crystal, case, method, remark, result
silanol-bearing (4.9 single SiOH per nm²) α-cristobalite SiO2(101) given 2.5 HF per nm², "one impact of a neutral 50 eV Ar atom, normal incidence, aimed 0.1 Å from the highest Si atom, on a line passing 0.65 Å from an F 0.4 Å above the top and 0.10 Å from an Si 1.1 Å below the top, slab at 0 K, depths below the host's highest atom, negative above it", r2SCAN molecular dynamics, "the total energy wasn't well conserved; one trajectory, not a mean", total kinetic energy of the slab atoms after 226.9 fs 12.67 eV; total kinetic energy of the slab atoms after 550.6 fs 3.75 eV
"Si0.5Ge0.5(100)-(2×1), with one Cl on each dimer atom", "one impact of a neutral 35 eV Ar atom, incident along the normal, aimed at a point 0.1 Å from the middle of the widest gap between the top atoms, on a line that passes 1.85 Å from Ge 1.2 Å below the top and 0.23 Å from Ge 2.5 Å below the top, slab at 0 K, depths below the host's highest atom, negative above it", r2SCAN molecular dynamics, "one trajectory, not a mean", total kinetic energy of the slab atoms after 31.3 fs 0.18 eV; total kinetic energy of the slab atoms after 36.4 fs 0.21 eV; total kinetic energy of the slab atoms after 48.8 fs 6.00 eV; total kinetic energy of the slab atoms after 51.6 fs 13.95 eV; total kinetic energy of the slab atoms after 108.8 fs 11.22 eV; total kinetic energy of the slab atoms after 180.2 fs 3.45 eV